Calculated properties

At the TASK level, rhombohedral AlTe (aluminum monotelluride) (#160) shows a theoretical excess of the least direct gap over the band gap in TASK of 1.42 eV. At the r²SCAN level, HfTi3N2 (Amm2) shows a formation energy of -1.4 eV/atom. According to HSE06 with spin-orbit coupling, wurtzite GaN (P63mc) has a density-of-states mass of the n side's electrons of 0.22 mₑ and a theoretical excess of its least direct gap over that gap of 0.00 eV. According to r2SCAN with independent particles and HSE06's gap, hexagonal AlYCO (#186) has a spread of the onset of absorption between polarisations of 0.23 eV, an electronic permittivity by independent particles of 6.27, a limiting solar efficiency of a film 500 nm thick of 2.0 % and an absorption coefficient at 589 nm of 0.00 per μm. At the r2SCAN+U level, spinel iron orthogermanate (temperature: 300, grain: 50) (remark: without scattering by spins) shows a lattice thermal conductivity in its best direction at 300 K by the Boltzmann equation in r2SCAN+U of 14.24 W/(m K), a mean lattice thermal conductivity with one isotope of each element at 300 K by the Boltzmann equation in r2SCAN+U of 13.97 W/(m K), a lattice thermal conductivity along a at 300 K by the Boltzmann equation in r2SCAN+U of 14.24 W/(m K), a lattice thermal conductivity along b at 300 K by the Boltzmann equation in r2SCAN+U of 14.24 W/(m K) and a lattice thermal conductivity along c at 300 K by the Boltzmann equation in r2SCAN+U of 13.05 W/(m K). According to r²SCAN, the rhombohedral SnAlPd4Mn2(01-15) surface (#166) has a surface energy of 1.4 J/m2. According to Boltzmann equation in r2SCAN, monoclinic ZnCu2GeTeS3 (#8) has a share of the lattice thermal conductivity that is tunnelling between modes at 300 K by the Boltzmann equation in r2SCAN of 1.76 %, a ratio of the best direction's lattice thermal conductivity to the worst's at 300 K by the Boltzmann equation in r2SCAN of 1.25, a lattice thermal conductivity in its worst direction at 300 K by the Boltzmann equation in r2SCAN of 5.88 W/(m K), a mean width of the phonons, as a share of their frequency, in r2SCAN at 300 K of 2.8 % and a mean lattice thermal conductivity at 300 K by the Boltzmann equation in r2SCAN of 6.52 W/(m K). According to r2SCAN+U, orthorhombic NiFeO5P (#62) has a formation energy of -2.0 eV/atom.